Q: What does r2SCAN meta-GGA give for Al$_{2}$SbAs (space group P-6m2) (3 + 3 superlattice)?
A: The volume is 20.7 Å³ per atom.

Q: What does r2SCAN meta-GGA give for Rb2TeSeS4 (space group P1)?
A: The volume is 31.8 Å³ per atom.